DFT results

An interstitial Li atom (Li_{i}) in monoclinic BiSbTe3 (space group P2/m) (atomically ordered alloy) was studied in DD-RSH-CAM, where its nearest-neighbor Li-Te distance (charge state +1) equals 2.89 angstrom.